α-cristobalite SiO$_{2}$(101) with a single-silanol density of 4.9 nm⁻², band of the symmetric N-C stretch of CH3 bonded to N (mixed with the torsion of OH bonded to Si; the lower in wavenumber of 2 such; one mode per cell) at the reacting site after the step O-SiMe3* + SiH(NMe2)3 → O-SiH(NMe2)2* + SiMe3(NMe2) (earlier: SiMe3(NMe2) binds at O-H and loses NMe2 as HNMe2), 1.6 nm² surface cell; r²SCAN+rVV10 (remark: not checked against measurements; the product may have lower forms); infrared intensity (per cell, field normal to the surface) 5.3 km/mol